{"compound": "RuZnGe4", "space_group": "I4/mcm", "method": "r2SCAN meta-GGA", "remark": "metallic, and in good metals electrons carry most of the heat", "bulk over shear modulus": 1.55, "longitudinal sound speed [km/s]": 5.30, "transverse sound speed [km/s]": 3.12, "mean sound speed [km/s]": 3.46, "Debye temperature [K]": 406, "minimum lattice thermal conductivity [W/(m K)]": 1.0}
{"compound": "Sc4Ni3Zn", "space_group": "P4/mmm, no. 123", "method": "r2SCAN meta-GGA", "remark": "metallic, and in good metals electrons carry most of the heat", "bulk over shear modulus": 2.38, "longitudinal sound speed [km/s]": 5.56, "transverse sound speed [km/s]": 2.89, "mean sound speed [km/s]": 3.23, "Debye temperature [K]": 380, "minimum lattice thermal conductivity [W/(m K)]": 0.98}